Calculated properties

[PET-OMat-S (machine-learned potential)] TiCo in Pm-3m, +1.5% biaxial strain in the (001) plane: cell volume per atom = 13.5 Å³/atom
[DFT (r2SCAN)] Zr2Ti2CN3 in R-3m, +0.75% biaxial strain in the (0001) plane: lattice strain perpendicular to the (0001) planes = -0.507 %
[DFT (PBEsol)] Mg5Cd3S8 in P222, +0.5% uniaxial strain along [100]: energy relative to the unstrained structure = 0.042 meV atom⁻¹, stress along the uniaxial loading direction (positive for tension) = 0.140 GPa
[optB88-vdW] PbZnSe2 in P3m1: cell volume per atom = 31.2 Å³/atom
[DFT (PBEsol)] KLiSb2F12 in R-3m: cell volume per atom = 18.5 Å³/atom
[rSCAN] LiGaF4 in P-43m: cell volume per atom = 12.2 Å³/atom
[r²SCAN+rVV10] LaYFe2O6 in P4/mmm: net magnetic moment μ = 0.76 μ_B/atom
[MACE-MPA-0 (machine-learned potential)] Cs2LiInCl6 in P4/mmm, -0.8% biaxial strain in the (001) plane (remark: doubtful: it relaxed to a cell whose proportions differ from the given one's by over 8%): energy relative to the unstrained structure = 0.523 meV atom⁻¹, mean biaxial stress (tension positive) = -0.331 GPa